First-principles data

PBEsol+DMFT predicts that KTlInTiCl₆ (R3) (+1% biaxial strain parallel to (112̄0)) has a largest lasting moment of a d shell in the paramagnet of 1.007 μB and a largest instantaneous moment of a d shell of 1.393 μB.
PBEsol+DMFT gives Zr6TiV3Ag2 (I4mm) a largest lasting moment of a d shell in the paramagnet of 1.873 μB and a largest instantaneous moment of a d shell of 2.531 μB.
PBEsol+DMFT predicts that TiFe₂Cd (P4/mmm) has a largest lasting moment of a d shell in the paramagnet of 1.316 μB, a largest instantaneous moment of a d shell of 2.115 μB and a mass enhancement of the quasiparticles of 2.857.
PBEsol+DMFT gives V2Co3Ni (C2) a largest lasting moment of a d shell in the paramagnet of 0.387 μB, a largest instantaneous moment of a d shell of 1.862 μB and a mass enhancement of the quasiparticles of 1.551.
PBEsol+DMFT predicts that PbMn₂F₆ (P3̄1m) (in the unit cell of PbCo₂F₆) has a largest lasting moment of a d shell in the paramagnet of 4.904 μB and a largest instantaneous moment of a d shell of 4.914 μB.
PBEsol+DMFT predicts that Hf4Ru3Co (Pmmm) (on the lattice of Hf4Fe3Co) has a largest lasting moment of a d shell in the paramagnet of 0.406 μB, a largest instantaneous moment of a d shell of 1.458 μB and a mass enhancement of the quasiparticles of 1.335.
PBEsol+DMFT predicts that La2NiPdZn (Imm2) has a largest lasting moment of a d shell in the paramagnet of 0.071 μB, a largest instantaneous moment of a d shell of 1.002 μB and a mass enhancement of the quasiparticles of 1.090.
PBEsol+DMFT gives FeCo5Al4 (P4/mmm) (at 5 GPa) a largest lasting moment of a d shell in the paramagnet of 2.483 μB and a largest instantaneous moment of a d shell of 2.719 μB.
PBEsol+DMFT gives Ti₂Cr₂N₃ (I4/mmm) (strained +2.25% in shear between [110] and [001]) a largest lasting moment of a d shell in the paramagnet of 1.182 μB, a largest instantaneous moment of a d shell of 2.273 μB and a mass enhancement of the quasiparticles of 2.291.
PBEsol+DMFT predicts that MgTiPt₄Ga₂ (Amm2) (in the unit cell of MgScPt₄Ga₂) has a largest lasting moment of a d shell in the paramagnet of 0.111 μB, a largest instantaneous moment of a d shell of 1.537 μB and a mass enhancement of the quasiparticles of 1.069.
PBEsol+DMFT gives V₂TiSe₄Te₂ (P6̄m2) a largest lasting moment of a d shell in the paramagnet of 0.684 μB, a largest instantaneous moment of a d shell of 1.914 μB and a mass enhancement of the quasiparticles of 1.648.
PBEsol+DMFT predicts that Hf₄NbN₄ (I4/m) has a largest lasting moment of a d shell in the paramagnet of 0.132 μB, a largest instantaneous moment of a d shell of 1.665 μB and a mass enhancement of the quasiparticles of 1.051.